Computed values

| Formula | Space group | Case | Functional | Remark | Result |
|---|---|---|---|---|---|
| adsorbate-free As-terminated Si(001) surface with 2×1 periodicity | - | neutral Bi atom on Si's site, cell cross-section 2.36 nm² parallel to the surface | RPBE//r2SCAN+rVV10 | r2SCAN+rVV10 missed its lab check; includes a rearrangement of the surface | layer-9-to-layer-3 segregation energy, beneath-dimer-row position, negative values favour segregation 0.33 eV |
| outward diffusion of B at the Mo(100) surface | - | 1.3 B atoms/nm², from its most stable site 2.15 to 4.3 Å deep to that up to 2.15 Å deep | RPBE on rescaled rev-vdW-DF2 geometries | not checked against measurements; not the effective barrier, as the route passes a lower minimum that would trap the atom | energy of the saddle point relative to the starting site, without zero-point energy 1.41 eV |
| zircon-type ZrSiO4 | - | nitrogen incorporated on the oxygen sublattice (N(O)), charge +3, spin 1, about C1 symmetry, nucleus: Si with 4 O at 1.58 to 1.77 Å, 2.41 Å from the atom with the most spin | HSE | this charge is never the stable one; a lower, rearranged state exists; the isotropic part lacks core polarization | ²⁹Si HFC A_xx (principal value of smallest magnitude) -18.7 MHz; ²⁹Si principal hyperfine coupling constant (intermediate in magnitude) -19.0 MHz; silicon-29 hyperfine interaction along the principal axis of strongest coupling -26.0 MHz |
| (0001) face of beta-Si3N4 carrying 6.0 NH2 and 6.0 NH groups per square nanometer | - | etch step (*N)2(*NH)Sn(NH2) + HCl(g) → (*N)2(*NH)SnCl + NH3(g) (HCl replacing NH2; Sn in place of the reacting Si atom), computational cell spanning 1.50 nm² in the surface plane | HSE06-D3(BJ)//r2SCAN+rVV10 | not checked against measurements | reaction energy from separated reactants to separated products -1.03 eV; adsorbed product complex energy with respect to the isolated reactants -1.10 eV; desorption energy E_des of the volatile product 0.07 eV |
| 4H-SiC | P63mc | Mg on Si's site next to P on Si's site, 4H polytype, charge +1, spin 1, on the quasi-cubic site of Si and the quasi-cubic site of Si, about C1 symmetry, nucleus: Mg with 4 C at 2.08 to 2.15 Å, part of the defect, 2.15 Å from the atom with the most spin | DD-PBE0 on HSE06 geometries | the isotropic part lacks core polarization | ²⁵Mg isotropic hyperfine coupling constant 6.39 MHz; ²⁵Mg axial hyperfine parameter b (A∥ = a + 2b) 1.67 MHz |
| diffusion of the O self-interstitial in bulk corundum Al2O3 | - | charge 0 | HSE | the same calculation in r2SCAN missed its lab check | migration activation energy 1.49 eV |
| copper dialuminide | I4/mcm | rhenium diffusion via vacancies, on the Al sublattice, in a pair with one Al vacancy | PBEsol on r2SCAN geometries | the same calculation in r2SCAN missed its lab check | activation energy of diffusion at a fixed vacancy concentration 1.08 eV |
| a-InGaO (In:Ga = 1:1) | - | O atom (neighbours Ga at 1.84 Å (which has 4 O), Ga at 1.84 Å (4 O), In at 2.16 Å (6 O); 3.86 Å from the defect) at an O vacancy (charge 0; the missing O was bonded to 1 In and 2 Ga; nearest metals Ga at 1.4 Å, In at 1.9 Å, Ga at 2.2 Å, In at 3.6 Å and Ga at 3.7 Å), spectrum broadened by 1 eV, photon energies calibrated using the experimental ZnO peak | LAK with a full core hole on r2SCAN geometries | not checked against measurements; a learned potential made the glass | maximum cross-section σ_max of the 1st of 4 O K-edge absorption peaks 1.10 Mb; σ_abs at O K-edge peak 2 of 4 0.85 Mb; O K-edge absorption cross section at the 3rd of 4 peaks 0.68 Mb; peak absorption cross section σ_peak at the oxygen K edge (4th peak out of 4) 0.50 Mb |